With r2SCAN+D3(BJ), we obtain for Xe (xenon) [Fm-3m, cubic] a computed minimum direct energy gap of 6.943 eV. In experiments on Xe (solid, Fm-3m), the band gap is 9.3 eV (55 K).